N1 Sb1 Zr3 in #63 by DFT-r2SCAN => shear modulus 72.0 GPa, Young's modulus 186 GPa, Poisson ratio 0.29, density 7.46 g/cm³, hydrostatic bulk modulus 147 GPa, universal anisotropy index 0.63
NaRuF5 in C2/c by DFT-r2SCAN => electrons per atom (filled shells, Ru 4d) 5.6, band centre from the valence band top (filled shells, Ru 4d) -3.73 eV, electrons per atom (filled shells, F 2p) 5.6, band centre from the valence band top (filled shells, F 2p) -4.50 eV